Hf3C2Sn in P63/mmc, neutral Sn vacancy, 36-atom cell
functional: r2SCAN meta-GGA
average outward displacement of the defect's nearest neighbors: -0.001 Å
largest displacement of a host atom: 0.051 Å

ordered Hf₀.₅Ti₀.₅Ag in P4mm, (110) surface, 9.4 Å thick film
functional: r2SCAN meta-GGA
work function φ: 4.31 eV

NiPdCo₂Ge₈ in C2
functional: PET-OMat-S (machine-learned potential)
transverse acoustic velocity vT in polycrystalline form: 2.419 km s⁻¹
Debye characteristic temperature from elastic data: 323.4 K

PbCs₂F₂Cl₂ in I4/mmm, (100) surface, 4.9 Å thick film
functional: HSE06 hybrid DFT
ionisation energy: 6.27 eV